Simulation summary

Within DD-r2SCAN, Zn incorporated on the B sublattice in BN [F-43m, cubic] (minimum-energy configuration at every charge state) (remark: not checked against measurements) is found to have a relaxation volume for q = +1, E_F at the VBM of 9.5 Å3, a relaxation volume for q = +1, E_F at the CBM of 10.1 Å3, a strain derivative of the defect formation energy, dE_f/dε, for biaxial tension in the (001) plane, q = +1, E_F at the VBM of -380 meV/%, a rate of change of the formation energy with uniaxial-stress tensile strain along [110], q = +1, Fermi energy at the valence band edge, lowest value over orientations of -222 meV/% and a maximum strain derivative of the defect formation energy over orientations, uniaxial tension along [110], charge state +1, Fermi level at the VBM of -162 meV/%. Cr on Si's site in 3C-SiC [F-43m] (in its lowest form at each charge) was studied in r2SCAN meta-GGA (remark: not checked against measurements), where its relaxation volume in charge state 0 equals 2.9 Å3, its formation energy sensitivity to equibiaxial tensile strain in the (001) plane for the defect with charge 0, ∂E_form/∂ε equals -55 meV/% and its formation energy change per unit tensile strain under [110] uniaxial stress, defect charge 0 equals -29 meV/%. Zr_Y in bixbyite Y2O3 (energetically preferred configuration in each charge state) was studied in r2SCAN meta-GGA (remark: not checked against measurements), where its relaxation volume in charge state 0 equals -4.8 Å3. Within r2SCAN meta-GGA, O_i–O_i in beta-Si3N4 (energetically preferred configuration in each charge state) (remark: not checked against measurements) is found to have a relaxation volume for q = -1, E_F at the VBM of 11.9 Å3 and a relaxation volume for q = -1, E_F at the CBM of 9.6 Å3. Within RPBE, Cu on Ir's site next to a vacancy of Ir in fcc Ir [Fm-3m] (in the lowest form on its migration path) (remark: a rival form or path lies close; the same calculation in PBEsol missed its lab check) is found to have a trace of the relaxation volume tensor of -6.6 Å3. Re on Ag's site in Ag [Fm-3m] was studied in RPBE (remark: the same calculation in PBEsol missed its lab check), where its trace of the relaxation volume tensor equals -4.4 Å3, its formation energy sensitivity to equibiaxial tensile strain in the (111) plane, ∂E_form/∂ε equals 23 meV/% and its formation energy change per unit tensile strain under [100] uniaxial stress equals 3 meV/%. Within HSEsol, H_i–v_In in InGaZnO4 [P2/m] (ordered cation sublattice, most stable configuration taken separately for each charge state) (remark: not checked against measurements) is found to have a relaxation volume for q = -2, E_F at the VBM of 0.0 Å3, a relaxation volume for q = -2, E_F at the CBM of -7.3 Å3, a strain derivative of the defect formation energy, dE_f/dε, for biaxial tension in the (001) plane, q = -2, E_F at the VBM of -32 meV/% and a formation energy strain slope, uniaxial tension ∥ [100], q = -2, E_F − E_VBM = 0 of 16 meV/%. Y on Al's site next to interstitial H in wurtzite AlN [P63mc] (in its lowest form at each charge) was studied in HSE06 hybrid DFT (remark: not checked against measurements), where its relaxation volume for q = -1, E_F at the VBM equals 16.2 Å3, its relaxation volume for q = -1, E_F at the CBM equals 9.2 Å3, its strain derivative of the defect formation energy, dE_f/dε, for biaxial tension in the (001) plane, q = -1, E_F at the VBM equals -434 meV/%, its rate of change of the formation energy with uniaxial-stress tensile strain along [100], q = -1, Fermi energy at the valence band edge, lowest value over orientations equals -174 meV/% and its maximum strain derivative of the defect formation energy over orientations, uniaxial tension along [100], charge state -1, Fermi level at the VBM equals -114 meV/%. Si on C's site next to interstitial H in C [Fd-3m] (in its lowest form at each charge) was studied in HSE06 hybrid DFT, where its relaxation volume for q = +1, E_F at the VBM equals 12.7 Å3, its relaxation volume for q = +1, E_F at the CBM equals 13.6 Å3, its lowest (most negative or least positive) strain derivative of the formation energy among defect orientations, (001) biaxial tension, charge state +1, Fermi level at the valence band maximum equals -658 meV/%, its (dE_f/dε_∥)_max over orientations, (001) biaxial strain, tension positive, q = +1, E_F = E_VBM equals -655 meV/%, its rate of change of the formation energy with uniaxial-stress tensile strain along [110], q = +1, Fermi energy at the valence band edge, lowest value over orientations equals -388 meV/% and its maximum strain derivative of the defect formation energy over orientations, uniaxial tension along [110], charge state +1, Fermi level at the VBM equals -260 meV/%. V_P–v_Ga in cubic GaP (energetically preferred configuration in each charge state) was studied in r2SCAN meta-GGA (remark: not checked against measurements), where its relaxation volume for q = -2, E_F at the VBM equals -21.7 Å3, its relaxation volume for q = -2, E_F at the CBM equals -15.5 Å3, its lowest (most negative or least positive) strain derivative of the formation energy among defect orientations, (001) biaxial tension, charge state -2, Fermi level at the valence band maximum equals 109 meV/%, its (dE_f/dε_∥)_max over orientations, (001) biaxial strain, tension positive, q = -2, E_F = E_VBM equals 190 meV/%, its rate of change of the formation energy with uniaxial-stress tensile strain along [110], q = -2, Fermi energy at the valence band edge, lowest value over orientations equals 49 meV/% and its maximum strain derivative of the defect formation energy over orientations, uniaxial tension along [110], charge state -2, Fermi level at the VBM equals 137 meV/%. Within RPBE, H_i in fcc Ni (in the lowest-lying minimum on its diffusion path) (remark: this method missed its lab check) is found to have a trace of the relaxation volume tensor of 2.2 Å3. Within DFT (PBEsol), v_Mo–Ti_Mo in bcc Mo (in the lowest-lying minimum on its diffusion path) (remark: a rival form or path lies close; this method missed its lab check) is found to have a trace of the relaxation volume tensor of -6.1 Å3. F on N's site in rock-salt ZrN [Fm-3m] was studied in r2SCAN meta-GGA (remark: not checked against measurements), where its trace of the relaxation volume tensor equals 4.0 Å3, its formation energy sensitivity to equibiaxial tensile strain in the (001) plane, ∂E_form/∂ε equals -103 meV/% and its formation energy change per unit tensile strain under [100] uniaxial stress equals -42 meV/%. Ni migration by the vacancy mechanism in NiAl [Pm-3m] (self-diffusion) was studied in r2SCAN meta-GGA, where its relaxation volume in the lowest-energy state equals -2.9 Å3 and its V_rel (saddle point) equals 3.3 Å3. Zn on Ge's site in diamond-cubic Ge [Fd-3m] (in its lowest form at each charge) was studied in r2SCAN meta-GGA, where its relaxation volume for q = -2, E_F at the VBM equals 1.5 Å3, its relaxation volume for q = -2, E_F at the CBM equals -13.4 Å3, its strain derivative of the defect formation energy, dE_f/dε, for biaxial tension in the (001) plane, q = -2, E_F at the VBM equals -9 meV/% and its formation energy strain slope, uniaxial tension ∥ [110], q = -2, E_F − E_VBM = 0 equals -4 meV/%. Within r2SCAN meta-GGA, C_i in monoclinic ZrO2 (in the lowest-lying minimum on its diffusion path) (remark: energies and stresses disagree on it; not checked against measurements) is found to have a relaxation volume for q = -2, E_F at the VBM of 13.8 Å3 and a relaxation volume for q = -2, E_F at the CBM of 13.5 Å3. Nb_In in bixbyite In2O3 [Ia-3] (energetically preferred configuration in each charge state) was studied in r2SCAN meta-GGA (remark: not checked against measurements), where its relaxation volume for q = +2, E_F at the VBM equals -1.6 Å3, its relaxation volume for q = +2, E_F at the CBM equals 9.3 Å3, its lowest (most negative or least positive) strain derivative of the formation energy among defect orientations, (001) biaxial tension, charge state +2, Fermi level at the valence band maximum equals 12 meV/%, its (dE_f/dε_∥)_max over orientations, (001) biaxial strain, tension positive, q = +2, E_F = E_VBM equals 24 meV/%, its rate of change of the formation energy with uniaxial-stress tensile strain along [110], q = +2, Fermi energy at the valence band edge, lowest value over orientations equals -3 meV/% and its maximum strain derivative of the defect formation energy over orientations, uniaxial tension along [110], charge state +2, Fermi level at the VBM equals 11 meV/%. V_O–C_O in polar orthorhombic HfO2 [Pca2_1] (energetically preferred configuration in each charge state) was studied in r2SCAN meta-GGA (remark: not checked against measurements), where its relaxation volume in charge state 0 equals 4.7 Å3, its formation energy sensitivity to equibiaxial tensile strain in the (001) plane for the defect with charge 0, ∂E_form/∂ε equals -4 meV/% and its formation energy change per unit tensile strain under [100] uniaxial stress, defect charge 0 equals 85 meV/%. Within r2SCAN meta-GGA, v_Si–F_O in alpha-quartz SiO2 [P3_221] (energetically preferred configuration in each charge state) (remark: not checked against measurements) is found to have a relaxation volume in charge state 0 of -1.3 Å3. Re_Al in α-Al was studied in r2SCAN meta-GGA (remark: the same calculation in PBEsol missed its lab check), where its trace of the relaxation volume tensor equals -6.4 Å3, its formation energy sensitivity to equibiaxial tensile strain in the (111) plane, ∂E_form/∂ε equals 44 meV/% and its formation energy change per unit tensile strain under [100] uniaxial stress equals 13 meV/%. Al_i in Al5Mo [R-3c] (Al-Al dumbbell interstitial at an Al site, most stable configuration found) was studied in r2SCAN meta-GGA, where its ΔV_rel, 192-site supercell equals 23.1 Å3. Within DFT (PBEsol), Sb_i in monoclinic Ga2O3 (in the lowest-lying minimum on its diffusion path) (remark: a rival form or path lies close; not checked against measurements) is found to have a relaxation volume for q = +3, E_F at the VBM of 20.4 Å3 and a relaxation volume for q = +3, E_F at the CBM of 42.3 Å3. N_O–N_O in tetragonal rutile SnO2 (energetically preferred configuration in each charge state) was studied in HSE06 hybrid DFT (remark: not checked against measurements), where its relaxation volume in charge state 0 equals 6.0 Å3. Within DD-r2SCAN, a vacancy of Si next to interstitial H in HfSiO4 [I41/amd] (in its lowest form at each charge) (remark: not checked against measurements) is found to have a relaxation volume for q = -3, E_F at the VBM of 9.0 Å3, a relaxation volume for q = -3, E_F at the CBM of -2.7 Å3, a strain derivative of the defect formation energy, dE_f/dε, for biaxial tension in the (001) plane, q = -3, E_F at the VBM of -123 meV/%, a rate of change of the formation energy with uniaxial-stress tensile strain along [100], q = -3, Fermi energy at the valence band edge, lowest value over orientations of -70 meV/% and a maximum strain derivative of the defect formation energy over orientations, uniaxial tension along [100], charge state -3, Fermi level at the VBM of -47 meV/%.